Computed values

* HfZrCN (P3m1), neutral Zr-on-Hf antisite (site 1 of 3), 36-atom cell: PBEsol mean density of states in a window of roughly ±0.4 eV centred on EF 0.232 states/eV per atom
* CsCl-type RuTi, Pb replacing Ru, 12.5% Pb substitution: r2SCAN mean density of states in a window of roughly ±0.4 eV centred on EF 0.647 states/eV per atom
* lanthanum palladium zinc germanide LaPdZnGe₂ (I4̄m2), Ga replacing Zn, 1/5 substitution: PBEsol mean density of states in a window of roughly ±0.4 eV centred on EF 0.248 states/eV per atom
* B2 IrAl (Pm-3m), Ga substituting for Ir, 1 in 16: r2SCAN mean density of states in a window of roughly ±0.4 eV centred on EF 0.298 states/eV per atom